DFT results

C (space group Fd-3m), Be on C's site next to Sn on C's site, charge +1, spin 1/2, about Cs symmetry, nucleus: C with 3 C at 1.50 to 1.52 Å and 1 Sn at 2.00 Å, with the most spin, mean of 2 alike by DFT-HSE06 → isotropic ¹³C hyperfine coupling constant 31.8 MHz, ¹³C anisotropic hyperfine parameter b (A∥ = a + 2b) 23.3 MHz, net spin within the atom's Voronoi cell 0.190 electrons, s-orbital spin population in the atom's PAW sphere 0.008 electrons, atomic p spin population ρp (PAW sphere) 0.126 electrons